Calculated properties

HSE06 on r2SCAN geometries predicts that a Ga atom (bonded to 4 O; 3.02 Å from the defect) at an O vacancy (charge +2; the missing O was bonded to 2 In and 2 Ga; nearest metals In at 2.3 Å, Ga at 2.5 Å, In at 2.6 Å, Ga at 3.0 Å and Ga at 3.3 Å) in reduced-density amorphous InGaZnO4 (ρ = 5.53 g cm⁻³) (remark: such values missed their lab check; a learned potential made the glass) has a ⁷¹Ga quadrupolar coupling constant C_Q of 22.4 MHz.